Computed values

r²SCAN, averaged at 300 K gives Bi$_2$O$_4$Zn (I222) a mean hole effective mass m$_h$* of 4.37 mₑ. G₀W₀@r²SCAN (with r²SCAN's spin-orbit coupling added) predicts that B$_2$F$_2$O$_3$Pb (P31m) has a calculated spin-orbit-corrected G0W0 minimum direct gap of 7.68 eV and a calculated ΔE$_g$ (direct minus fundamental, SOC-corrected G0W0) of 0.07 eV. PBEsol with the coupling to phonons predicts that BiO$_3$Rb (Pm$\bar{3}$m) has a Sommerfeld constant γ of 15.73 mJ/(mol K²). DFT-r2SCAN predicts that La$_2$O$_5$Re (I4/m) has a four-phonon contribution to the total scattering rate of heat-carrying phonons at room temperature (BTE, r2SCAN) of 4 %. scattering in proportion to the density of states in r²SCAN with spin-orbit coupling gives chalcopyrite BCuSe$_2$ (I$\bar{4}$2d) (temperature: 600, doping: 20) a Seebeck coefficient at 600 K and an electron concentration of 10²⁰ cm⁻³ with a scattering rate proportional to the density of states of -69 μV K⁻¹ and a S (p = 10²⁰ cm⁻³, T = 600 K, τ⁻¹ ∝ DOS) of 92 μV K⁻¹. DFT-r2SCAN gives AuCaSb (P6$_3$/mmc) a mass per unit volume of 7.74 g/cm3, an energy above the convex hull of competing phases of 6 meV per atom, a cohesive energy E$_c$ of 3.60 eV atom⁻¹ and an electronic DOS g(E$_F$) of 0.03 per eV per atom. DFT-r2SCAN predicts that LiRu$_2$Si$_2$ (I4/mmm) has a mass per unit volume of 5.62 g/cm3, an energy above the convex hull of competing phases of 171 meV per atom, a cohesive energy E$_c$ of 5.12 eV atom⁻¹ and an electronic DOS g(E$_F$) of 0.59 per eV per atom. DFT-r2SCAN gives Al$_2$Ge$_2$Y (P$\bar{3}$m1) a ρ$_{ph}$(300 K) along the best-conducting direction (r2SCAN) of 12.92 micro-ohm cm.